First-principles data

Compound & Space group & System & Method & Remark & Result \\
\hline
c-Si & - & substitutional B adjacent to substitutional Al, charge -1, spin 1/2, about C3v symmetry, nucleus: Si with 4 Si at 2.36 to 2.37 Å, 6.44 Å from the atom with the most spin, mean of 3 alike & DD-PBE0 on HSE06 geometries & probably depends on the cell's size; the isotropic part lacks core polarization & isotropic hyperfine constant a(²⁹Si) -1.88 MHz; axial component b of the ²⁹Si hyperfine tensor (A∥ = a + 2b) -1.85 MHz \\
Ga-doped, O-deficient tetragonal Hf$_{0.5}$Zr$_{0.5}$O$_2$ (P42/nmc) with Ga on 12.5% of cation sites and compensating vacancies on 3.12% of O sites & - & lattice-matched to the polar phase's (001) plane under +2% biaxial strain, own minimum-energy orientation, cation disorder from a single Hf$_{14}$Zr$_{14}$Ga$_4$O$_{62}$ SQS & r2SCAN+rVV10 & the tetragonal cell is distorted, and is tetragonal only on average & average AIM (Bader) charge of Ga 1.97 e; average AIM (Bader) charge of Hf 2.73 e; average AIM (Bader) charge of Zr 2.69 e; average AIM (Bader) charge of O -1.35 e \\
gaseous RuOBr & - & name: bromooxoruthenium & binary-encounter-Bethe (BEB) theory on Hartree-Fock orbitals with an ωB97M-V threshold & not checked against measurements; its ionization threshold is unsure; Hartree-Fock's electronic state may differ from DFT's; a ground state's spin is unsure & total ionisation cross section σ$_{ion}$ for 10 eV electrons 0.0348 Å²; total ionisation cross section σ$_{ion}$ for 12 eV electrons 0.513 Å²; total ionisation cross section σ$_{ion}$ for 15 eV electrons 1.79 Å²; total ionisation cross section σ$_{ion}$ for 20 eV electrons 3.99 Å²; total ionisation cross section σ$_{ion}$ for 30 eV electrons 6.89 Å²; total ionisation cross section σ$_{ion}$ for 50 eV electrons 9.19 Å² \\
substitutional nitrogen impurity (N_O) in amorphous In-Ga-Zn-O of composition In:Ga:Zn = 2:1:2 & - & on a threefold-coordinated O site with Ga (1.78, 1.91 Å) and In (2.15 Å) neighbors in the pristine host & HISS & a learned potential made the glass; not checked against measurements, and a related check on crystals missed; one site in one model & incorporation energy of ½N$_2$ into the O vacancy (initial charge 0, final charge -1, Fermi energy at the CBM, negative if exothermic) 0.80 eV; incorporation energy of ½N$_2$ into the O vacancy (initial charge +2, final charge -1, Fermi energy at the CBM, negative if exothermic) 0.46 eV \\
CH$_3$C(C)CH$_3$(a) → CH$_3$C(C)CH$_2$(a) + H(a) on NiAl(110)-Al/Ni & - & - & RPBE//rev-vdW-DF2 & not checked against measurements & ΔE$_{rxn}$ (species adsorbed separately) 0.68 eV \\
amorphous form of InGaZnO$_4$ & - & O atom (bonded to 2 In, 1 Ga and 1 Zn; 3.26 Å from the defect) (the lower in coupling of 2 such) at an O vacancy holding two H (charge +2; as one H on metal and a hydroxyl; the missing O was bonded to 1 Ga and 3 Zn; nearest metals Zn at 1.8 Å, Zn at 1.9 Å, Zn at 2.7 Å, Ga at 3.1 Å and In at 3.4 Å) & LAK on r2SCAN geometries & such values missed their lab check; a learned potential made the glass & ¹⁷O C_Q 2.18 MHz \\
PtAl$_2$ & No. 225 & O in an interstitial position, H$_2$O/H$_2$ atmosphere at 1 bar per gas, in the absence of compound formation & PBEsol on rescaled r2SCAN geometries & not checked against measurements; a lower, broken-up form of the interstitial isn't counted & log₁₀ solubility of O (O/host atomic ratio) at 100 °C -13.4; log₁₀ solubility of O (O/host atomic ratio) at 400 °C -7.9; log₁₀ solubility of O (O/host atomic ratio) at 800 °C -5.2 \\
neutral loss of AsH$_3$ on electron ionization of gaseous AlH$_2$(AsH$_3$) (products: AlH$_2$⁺ + AsH$_3$ + 2 e⁻) & - & - & r2SCAN-D4//ωB97X-D3(BJ) & not checked against measurements & thermochemical onset at 0 K 7.81 eV \\
clean Ru(0001) & - & reaction [C4H9S]* + HfCp2Cl2 → Cl* + [C4H9S]Hf(C5H5)2Cl (HfCp2Cl2 = dichlorobis(cyclopentadienyl)hafnium) at a full inhibitor layer of butanethiol (bound by BuSH → C4H9S* + ½ H2; 5.7 per nm²), A = 1.57 nm², P = 10 Pa & transition-state theory on optB88-vdW//r2SCAN+rVV10 & not checked against measurements; from a constrained structure, not a true saddle; the final products' energy is unknown; with estimated vibrations & log10 of net reaction events per site per second at 150 °C, disregarding competing reactions -85.9; log10 of net reaction events per site per second at 250 °C, disregarding competing reactions -69.9; log10 of net reaction events per site per second at 350 °C, disregarding competing reactions -59.1 \\
FeSi-type RuSi & P213 & interstitial Ta, with the pure elements as reservoirs & rev-vdW-DF2 with HSE06 band edges & an unsure finite-size correction; a lower state may be missing; the guest may have taken a host atom's site; not checked against measurements & defect formation energy at mid-gap 5.70 eV; lowest-formation-energy charge state at midgap 1 e \\
Cu adatom on free-standing 1L 1H-TaS$_2$ with one V_Ta point defect & - & adatom at its binding site & rev-vdW-DF2 & the same calculation in r2SCAN+rVV10 missed its lab check & distance from the sheet's mid-plane 1.37 angstrom \\
reaction Co(acac)* → Co* + acac* on Co/Si-terminated CoSi(100) & - & acac: acetylacetonate & harmonic transition-state theory on rev-vdW-DF2 & this method missed its lab check on barriers; the saddle has no imaginary mode on a rigid slab; the barrier may be too low, as DFT didn't follow the whole path; a much lower path may exist & log10 k$_{fwd}$ (s⁻¹) at 200 °C -2.0; log10 k$_{fwd}$ (s⁻¹) at 300 °C 0.9; log10 k$_{fwd}$ (s⁻¹) at 400 °C 3.0; common logarithm of the rate constant of the back reaction in s⁻¹ per site, at 300 °C and unit coverages 5.0 \\
Al(N(CH$_3$)$_2$)3* + TiBr$_4$* → Al(N(CH$_3$)$_2$)3Br* + TiBr$_3$* on the Al-terminated γ-TiAl(110) surface & - & - & optB88-vdW//rev-vdW-DF2 & the same calculation in rev-vdW-DF2 missed its lab check; the program warned about an electronic state & activation energy relative to the separately adsorbed reactants 0.86 eV \\
silanol-terminated SiO$_2$ (α-cristobalite, (101) face) with 4.9 single ≡Si–OH sites per nm² & - & C atom (in C12H15HfO; bonded to 3 C and Hf; one of 2 alike) of the adsorbed product of the step O-Hf(MeCp)2(OMe)* + H2O → O-Hf(MeCp)2(OH)* + MeOH (earlier: Hf(MeCp)2Me(OMe) binds at O-H and loses Me as CH4), coverage = 0.61/nm2 & r2SCAN on r2SCAN+rVV10 geometries & the product may have lower forms & initial-state Bader charge of C (no core hole) -0.16 e; final-state Bader charge of C, including the core-hole charge -1.27 e; screening electrons gained by the adsorbate with the core hole (Bader count, which overstates charge transfer) 0.09; initial-state ΔBE(C 1s) range across like atoms (max − min) 0.16 eV \\
the gas-phase dissociative electron attachment e⁻ + HMe-amd → CH3NC(CH3)NH + CH3⁻ & - & parent molecule: N,N'-dimethylacetamidine & ωB97M-V//ωB97X-D3(BJ) & not checked against measurements & thermochemical onset at 0 K 3.31 eV \\
clean Mo(110) & - & surface Mo atom (bonded to 10 Mo, and to C and Pt of the adsorbate; 0.1 Å above the adsorbate-free surface's top heavy atom; one of 2 alike) beside the adsorbed product of the step Pt(MeCp)Me3 → Pt(MeCp)Me2* + Me*, coverage = 0.89/nm2 & r2SCAN on r2SCAN+rVV10 geometries & the product may have lower forms & initial-state Bader charge of Mo (no core hole) 0.38 e; final-state Bader charge of Mo, including the core-hole charge -0.08 e \\
Ruddlesden-Popper Sr3Ti2O7 with 2 Al for Ti and 1 O vacancy in 2 formula units & - & lowest arrangement found, stress-free, space group Cmmm, the ideal Ruddlesden-Popper cell's axes a ≤ b, single domain at 0 K and fixed strain & r2SCAN+rVV10 with PBEsol's Born charges and ε∞ & this method missed its lab check & relative permittivity ε$_r$ in the b direction from the D–E chord between ±1 MV/cm 23.8; induced polarisation along the b axis at 1 MV/cm 2.02 μC/cm²; volumetric capacitive energy density at 1 MV cm⁻¹ along b 1.01 J/cm³ \\
amorphous In-Ga-Zn oxide (In:Ga:Zn = 5:1:6) & - & O atom (bonded to 1 In and 2 Zn; 2.84 Å from the defect) at an O vacancy (charge 0; the missing O was bonded to 4 In; nearest metals In at 1.5 Å, In at 2.1 Å, In at 2.2 Å, In at 2.6 Å and Zn at 3.7 Å) & r2SCAN & not checked against measurements; a learned potential made the glass; with the core hole its sign may differ & ΔE$_B$(O 1s, initial state) with respect to the pristine-film O average -0.16 eV; initial-state O 1s core-level shift (CLS) from the same atom's binding energy in the pristine structure 0.51 eV \\
gas-phase ligand-exchange reaction ScCl$_3$ + SiH$_3$N(CH$_3$)$_2$ → Sc(N(CH$_3$)$_2$)Cl$_2$ + SiH$_3$Cl & - & - & PW6B95-D3(BJ)//ωB97X-D3(BJ) & not checked against measurements & Δ$_r$H(298 K) 37.2 kJ mol⁻¹ \\
aqueous conversion of [Cd(HO2)3(H2O)2]⁻ (distorted trigonal bipyramidal, singlet, ligand bound by 3 O, protonated at O ×3) to [Cd(HO2)3(H2O)]⁻ (tetrahedral, singlet, ligand bound by 3 O, protonated at O ×3) & - & balanced by liquid water; ligand, in any protonation state: peroxide & PBE0-D3(BJ)/SMD//B3LYP-D4 with no outer waters & not checked against measurements & standard Gibbs energy change (ΔG°, 25 °C) -1.3 kJ mol⁻¹ \\
otherwise hydrogen-covered Si$_{0.5}$Ge$_{0.5}$(001)-(2×1) surface, epitaxially strained to the Si lattice parameter (−2.0%) & - & reaction Cl* + H* → HCl(g) (recombinative desorption) at the two atoms of one dimer (Si-Cl and Si-H), periodic surface cell, 2.36 nm² & rev-vdW-DF2//r2SCAN+rVV10 & not checked against measurements; one random arrangement of the alloy & net reaction energy to the desorbed, separated products 2.71 eV; ΔE$_{rxn}$ (adsorbed products, before desorption) 2.48 eV; desorption energy of the gaseous product 0.23 eV \\
elementary step SiClI* + * → SiCl* + I* on tetragonal MoSi$_2$(112) with Si termination & - & - & harmonic transition-state theory on optB88-vdW//rev-vdW-DF2 & the same calculation in rev-vdW-DF2 missed its lab check on barriers & log10 k$_{fwd}$ (s⁻¹) at 200 °C 11.5; log10 k$_{fwd}$ (s⁻¹) at 300 °C 11.6; log10 k$_{fwd}$ (s⁻¹) at 400 °C 11.7 \\
4H-SiC & P63mc & interstitial Cu, 4H polytype, charge +1, no free-carrier scattering, averaged over directions & PBEsol (partly with r2SCAN force constants) + T-matrix and Boltzmann transport & the same calculation in r2SCAN missed its lab check on dopants that give free carriers; the defect's scattering is probably a little low; from a small supercell, whose images affect the defect strongly & number density of defects degrading the 300 K lattice thermal conductivity by 10% 1.7e+18 cm⁻³; number density of defects degrading the 300 K lattice thermal conductivity by 50% 5.3e+19 cm⁻³ \\
decomposition of surface-bound CHCO to surface-bound CCO and hydrogen adatom on Cu(111) & - & - & harmonic transition-state theory on rev-vdW-DF2 & this method missed its lab check on barriers & log10 k$_{fwd}$ (s⁻¹) at 200 °C 4.8; log10 k$_{fwd}$ (s⁻¹) at 300 °C 6.2; log10 k$_{fwd}$ (s⁻¹) at 400 °C 7.2; common logarithm of the rate constant of the back reaction in s⁻¹ per site, at 300 °C and unit coverages 5.8 \\
amorphous phase of In-Ga-Zn-O with 1:1:2 cation stoichiometry & - & Zn atom (bonded to 5 O; 3.99 Å from the defect) at interstitial H (charge -1; as a hydroxyl; nearest metals Zn at 2.6 Å, Zn at 2.6 Å, Ga at 2.6 Å, Ga at 2.6 Å and In at 2.9 Å) & r2SCAN & such values missed their lab check; a learned potential made the glass; metals trap two of the electrons, and in HSE06 such forms are almost never as stable as charge +1; includes a lasting rearrangement of the glass & C_Q(⁶⁷Zn) 22.9 MHz; EFG asymmetry parameter η 0.19 \\
tetragonal (P42/nmc) HfO2 with Al on 12.5% of the cation sites and compensating vacancies on 3.12% of the O sites, with the dopants clustered on neighbouring sites & - & fully relaxed Hf$_{28}$Al$_4$O$_{62}$ supercell & PBEsol & not checked against measurements; the tetragonal cell is distorted, and is tetragonal only on average & smallest pseudocubic lattice constant 5.017 angstrom; middle pseudocubic lattice parameter 5.038 angstrom; max(a$_{pc}$, b$_{pc}$, c$_{pc}$) 5.189 angstrom \\
product complex of the gas-phase reaction WF6 + Si(OH)(CH3)(OSiH3)2 → W(OSi(CH3)(OSiH3)2)F5 + HF & - & singlet; second reactant: a molecular model of a silanol beside a methyl; surface modeled: a low-k organosilicate & r2SCAN-D4//ωB97X-D3(BJ) & not checked against measurements & enthalpy at 298 K with respect to the infinitely separated reactants -43.6 kJ mol⁻¹ \\
OH-terminated amorphous TiO$_2$ (4.1 OH nm⁻²) & - & reaction OH* + EtOH → OEt* + H2O (EtOH = ethanol), simulation cell cross-section 1.46 nm² & optB88-vdW//r2SCAN+rVV10 & not checked against measurements; one patch of a glass that a learned potential made & ΔE, separated reactants → adsorbed products -0.73 eV; overall energy change of reaction from isolated reactants to isolated products -0.02 eV; desorption energy of the gaseous by-product 0.70 eV \\
gaseous Hf(OH) & - & name: hydroxohafnium & r2SCAN-D4//ωB97X-D3(BJ) & not checked against measurements & vertical ionization energy 6.48 eV; adiabatic IP 6.38 eV \\
In-doped zinc-blende AlN (41.7% of cations replaced) & - & fully relaxed Al$_{28}$In$_{20}$N$_{48}$ supercell, one special quasi-random structure & LDA & not checked against measurements & ΔE vs. wurtzite (B4) 4.2 meV per formula unit \\
gas-phase dissociation AlCl3(PH3)⁻ → AlCl2(PH3)⁻ (as loosely held pieces) + Cl & - & - & ωB97M-V//ωB97X-D3(BJ) & not checked against measurements & dissociation energy D_0 3.82 eV \\
ZrO$_2$ & No. 137 & Re on the Zr site, each chemical potential set to the energy per atom of the pure element & rev-vdW-DF2 with HSE06 band edges & not checked against measurements & defect formation energy at mid-gap 7.30 eV; lowest-formation-energy charge state at midgap 1 e \\